{"formula": "MgSrO₂", "sg": "#123", "xc": "MACE-MPA-0 (machine-learned potential)", "remark": "without LO-TO splitting", "highest zone-center phonon frequency [cm⁻¹]": 454}